LiFeHP2O7 [P-1] by r2SCAN+U shifted to the HSE06 gap → refractive index at 589 nm for light polarized at 44° to b 1.64, refractive index at 589 nm in a direction 17° from the a axis 1.66, refractive index n for 589 nm light polarised at 52° to the c axis 1.69
C17H13ClN4O [P-1, no. 2] by r2SCAN+rVV10 shifted to the HSE06 gap → refractive index at 589 nm for light polarized at 48° to b 1.54, refractive index n for 589 nm light polarised at 39° to the c axis 2.07, refractive index at 589 nm for light polarized at 42° to b 2.65